First-principles data

Crystal & Space group & System & Theory & Remark & Result \\
\hline
gaseous GeMe3(NMe2) & - & name: (dimethylamino)trimethylgermane & binary-encounter-Bethe (BEB) theory on G0W0 levels//ωB97X-D3(BJ) & not checked against measurements & total ionization cross section at an incident electron energy of 70 eV 22.2 Å²; total ionization cross section at an incident electron energy of 100 eV 21.3 Å²; total ionization cross section at an incident electron energy of 200 eV 16.6 Å²; total ionization cross section at an incident electron energy of 500 eV 9.55 Å²; total ionization cross section at an incident electron energy of 1000 eV 5.74 Å² \\
Cu & Fm-3m, no. 225 & zinc atoms randomly occupying copper lattice sites, 12.0 for every 100 atomic sites of the perfect crystal & r2SCAN on PBEsol geometries & - & approximate Cu share of the projected DOS at the Fermi level 92 %; approximate Zn share of the projected DOS at the Fermi level 8 % \\
amorphous SiO2 with 4.1 OH per nm² & - & band of the Si-O stretch of OH bonded to Si (the higher in wavenumber of 2 such; one mode per cell) at the reacting site before the step O-H* + O-HfCl3* → (O)2HfCl2* + HCl (earlier: HfCl4 binds at O-H and loses Cl as HCl), 1.5 nm² cell & GGA-PBEsol & not checked against measurements; one small patch, and a learned potential made the glass; rough, from few k-points & absolute IR intensity A per cell (E ∥ surface, both directions summed) 210 km/mol \\
substrate-free ZrO2 film with a thickness of 6 cation layers, cut parallel to the (001) plane of the polar Pca21 crystal & - & c-axis polar slab, 1×2 periodicity, 2 × (OH⁻ on the positive, H⁺ on the negative face), 1 Al_Zr and 1 F_O per 53 Å² cell, dopants in the top cation layer of the P+ surface & PBEsol on r2SCAN+rVV10 geometries & not checked against measurements; sensitive to the arrangement of H & change in vacuum-level offset upon doping (positive-polarization face minus negative-polarization face) -0.08 eV \\
amorphous oxide of Ga and Zn in the atomic ratio 1:5 & - & O atom (bonded to 2 Ga and 1 Zn; to 2 Ga and 2 Zn without the defect; 3.85 Å from the defect) at interstitial H (charge -1; as a hydroxyl; nearest metals Zn at 2.3 Å, Zn at 2.5 Å, Zn at 2.8 Å, Zn at 3.0 Å and Zn at 3.4 Å) & r²SCAN & not checked against measurements; a learned potential made the glass; metals trap two of the electrons, and in HSE06 such forms are almost never as stable as charge +1; includes a lasting rearrangement of the glass; without the cell's charged background, about 0.2 eV higher per unit of positive charge; with the core hole its sign may differ & initial-state O 1s core-level binding energy shift relative to the O average in the defect-free film 0.35 eV; initial-state O 1s core-level shift (CLS) from the same atom's binding energy in the pristine structure -0.56 eV \\
amorphous In-Ga oxide (In:Ga = 1:5) & - & O atom (bonded to 1 In and 2 Ga; 3.83 Å from the defect) at interstitial H (charge +1; as a hydroxyl; nearest metals Ga at 2.4 Å, Ga at 2.6 Å, Ga at 2.9 Å, Ga at 2.9 Å and In at 3.1 Å) & LAK on r2SCAN geometries & such values missed their lab check; a learned potential made the glass; includes a lasting rearrangement of the glass & ¹⁷O C_Q 3.74 MHz \\
monoclinic O2Zr & P21/c, no. 14 & scandium replacing zirconium (Sc(Zr)), charge 0, spin 1/2, about C1 symmetry, nucleus: O with 2 Zr at 2.02 to 2.13 Å and 1 Sc at 2.06 Å, 2.79 Å from the atom with the most spin & PBEsol on HSE06 geometries & a lower, rearranged state exists & ¹⁷O A_iso -4.30 MHz; ¹⁷O dipolar hyperfine coupling T (A∥ = a_iso + 2T) -8.94 MHz; e²qQ/h for ¹⁷O 0.88 MHz; local spin population from Voronoi analysis 0.058 electrons \\
pristine rutile GeO2(110) & - & etch step CH3F(g) → CH3 (on 1 O) + F (on 1 Ge) (CH3F breaking its C-F bond), A_cell = 1.07 nm² & r2SCAN+rVV10 & not checked against measurements; sensitive to the slab's thickness & activation barrier relative to the adsorbed reactants 1.52 eV; relative TS energy (separated reactants = 0) 0.66 eV; Ea (reverse) 2.69 eV \\
zircon-type O4SiZr & - & aluminum–phosphorus defect pair (Al(Si)–P(Si)), ground-state configuration in each charge state & DD-r2SCAN & the supercell may bias an open shell's anisotropy; not checked against measurements & sensitivity of the defect formation energy to biaxial tensile strain in the (001) plane, charge state +1, electron chemical potential at the VBM -58 meV/%; minimum ∂E_form/∂ε over orientations, uniaxial tension along [100] with lateral relaxation, charge state +1, Fermi level at Ev -67 meV/%; maximum strain derivative of the defect formation energy over orientations, uniaxial tension along [100], charge state +1, Fermi level at the VBM 12 meV/% \\
bare 4H-SiC(11-20) & - & etch step SOCl2(g) → 2 Cl (each on 1 Si) + SO (on 1 C and 1 Si) (SOCl2 breaking its S-Cl bond), 1.07 nm² slab cell & r2SCAN+rVV10 & not checked against measurements; no saddle was found & ΔE‡ relative to the initial state 0.00 eV \\
Ti(CH2)Cl3(ads) → TiCl3(ads) + CH2(ads) on mixed-terminated (Si/Ti) Ti5Si3(0001) & - & - & harmonic transition-state theory on RPBE//rev-vdW-DF2 & the program warned about an electronic state & log10(k1/s⁻¹), forward step, T = 200 °C 13.0; log10(k1/s⁻¹), forward step, T = 300 °C 13.1; log10(k1/s⁻¹), forward step, T = 400 °C 13.1; log10 of the reverse rate constant in s⁻¹ at 300 °C, per site at unit coverages 0.1 \\
ferroelectric orthorhombic (Pca2_1) Hf0.5Zr0.5O2(111) sandwiched between short-circuited Pt(111) electrodes & - & 6 cation planes thick, ordered alloy, fcc Pt strained to fit the film, abrupt single-domain model, polarization counted from cubic fluorite, with 1/2 O removed for each outermost cation at its top interface, polarized toward the top interface & r2SCAN+rVV10 & not checked against measurements; an electrode reconstructed; an electrode reconstructed in the reference capacitor & top-contact Schottky barrier for electrons minus that of the stoichiometric contact -0.24 eV \\
N4Si3 & P31c, no. 159 & α-Si3N4-type, uniaxial-stress tension in the [2-1-10] direction, remaining stresses relaxed & r²SCAN & - & [01-10] lateral strain at a longitudinal tensile strain of 15% -4.5 %; [01-10] lateral strain at a longitudinal tensile strain of 17.5% -5.4 %; [01-10] lateral strain at a longitudinal tensile strain of 18.4% -5.7 %; [01-10] lateral strain at a longitudinal tensile strain of 18.8% -5.9 %; [01-10] lateral strain at a longitudinal tensile strain of 19.1% -6.1 % \\
bare monoclinic HfO2(001) & - & surface Hf atom (bonded to 6 O, and to C of the adsorbate; 1.1 Å below the adsorbate-free surface's top heavy atom) beside reacted AlMe2(OiPr) (split into C4H10AlO (on Hf and O) and CH3 (on Hf)), coverage 0.95 per nm² & HSE06 ΔSCF on r2SCAN+rVV10 geometries & its lab check passed, but had no case like this; the surface is metastable, as it has a lower form; other products may be lower; less sure for a transition metal in a compound & Hf 4f7/2 CLS relative to the substrate component -0.12 eV \\
adsorbed CH3 on the Si-terminated CoSi2(111) slab with a preadsorbed iPr-dad coverage of 0.7 nm⁻² & - & 1.49 nm² cell, iPr-dad: 1,4-diisopropyl-1,4-diazabutadiene & optB88-vdW//rev-vdW-DF2 & the same calculation in rev-vdW-DF2 missed its lab check on clean surfaces; the clean surface's cell may differ in width & adsorption energy difference from the bare surface (positive if weaker) -0.02 eV \\
Si-terminated HfSi(210) slab with OH adsorbed (bulk axes b < c < a) & - & - & rev-vdW-DF2 & this method missed its lab check & formation energy referenced to gas-phase H2O and H2 -1.27 eV \\
Rh_i in amorphous HfAl2O5 & - & charge state +2, averaged over the lowest-energy site in each cell & r²SCAN & a learned potential made the glass & q_Bader(Rh) 0.94 e; net magnetic moment (spin) 1 μB \\
Pt atom occupying an Ru site in amorphous Ru50Ta50 & - & sample mean, one value per site & r²SCAN & not checked against measurements; a learned potential made the glass; only 2 sites gave a value & formation energy of the substitutional atom, bulk Pt and Ru references -0.77 eV \\
zinc blende Zn0.67Mg0.33O:Se with Se on 4.17% of anion sites & - & zero pressure, one Zn32Mg16O46Se2 SQS & HSE06 on r2SCAN+rVV10 geometries & not checked against measurements & E_VBM − E_VBM(wurtzite), aligned at the anions 0.03 eV; lowest unoccupied level relative to that of the wurtzite phase, aligned at the anions -0.12 eV \\
Ge substituted for one Si atom 0.3 Å below the Si-terminated C49-TiSi2(021) surface & - & axis setting a < c < b & RPBE on rescaled rev-vdW-DF2 geometries & the same calculation in rev-vdW-DF2 missed its lab check on pure metals; the real surface would probably be partly covered by its own adatoms & reaction energy ΔE for host + Ge(s) → Ge-substituted host + Si(s) -0.31 eV; segregation energy ΔE_seg referenced to a like site 5.1 Å beneath the surface (negative values favour this site) -0.66 eV \\
vapor-phase conversion of Ir(CH2CHCH2)(CO)3 into IrH2(CH2CHCH2)(CO)3 via H2 oxidative addition & - & - & ωB97M-V//ωB97X-D3(BJ) & this method missed its lab check on transition metals' reaction enthalpies & ΔH_rxn at 298 K -17.4 kJ mol⁻¹; Gibbs free energy of the products relative to the reactants at 100 °C and 1 bar 20.9 kJ mol⁻¹; Gibbs free energy of the products relative to the reactants at 200 °C and 1 bar 31.8 kJ mol⁻¹; Gibbs free energy of the products relative to the reactants at 300 °C and 1 bar 42.9 kJ mol⁻¹; Gibbs free energy of the products relative to the reactants at 400 °C and 1 bar 54.1 kJ mol⁻¹ \\
bare wurtzite ZnO(10-10) & - & ordered monolayer of the amine C12H27N (R-NH2 → RNH2*, R = dodecyl), coverage 4.47 molecules nm⁻², 3 per surface cell & r2SCAN+rVV10 on rev-vdW-DF2 geometries & not checked against measurements & grafting energy per molecule from the vapour onto the ungrafted surface (favourable when negative) -2.31 eV \\
amorphous In-Zn oxide (In:Zn = 2:1) & - & O atom (bonded to 3 In; 2.58 Å from the defect) at an O vacancy holding two H (charge 0; as two H on metals; the missing O was bonded to 4 In; nearest metals In at 1.9 Å, In at 2.1 Å, In at 2.4 Å, In at 2.6 Å and In at 3.4 Å) & HSE06 on r2SCAN geometries & such values missed their lab check; a learned potential made the glass & ¹⁷O C_Q 4.88 MHz \\
tellurantimony (Sb2Te3) & - & strontium replacing antimony (Sr(Sb)) & HSE & this method missed its lab check & q_max (stable charge states) 0.00 e; lowest stable defect charge state -1 e \\